PBEsol+SOC predicts that Fe7Al (Fm-3m) has a DOS within ~0.2 eV of E_F of 1.292 states/eV per atom and a largest magnitude of the atomic orbital moment μ_L of 0.077 μB.
r²SCAN predicts that Cu2 Rh1 Ti1 (I4/mmm) (-1.5% uniaxial deformation along [100]) has a DOS within ~0.2 eV of E_F of 0.399 states/eV per atom, a mean Fermi speed of 3.939 10⁵ m/s, a strain energy of 1.059 meV atom⁻¹ and a uniaxial stress (tension positive) of -1.673 GPa.